Simulation summary

r2SCAN+rVV10 run on BiNb2S4 [P-3m1] finished: total magnetic moment per atom = 0.00 μ_B/atom
HSE06 hybrid DFT run on Li2TiO3 [C2/m] finished: calculated VBM–CBM gap = 4.81 eV
r2SCAN+U run on β-B2O3 [Cmc21] finished: crystallographic density Dx = 3.10 g/cc [observed: density = 3.11 g/cm³ (B2O3-II)]
HSE06 hybrid DFT run on SrCdO2 [R-3m] finished: average volume per atom = 14.8 Å³/atom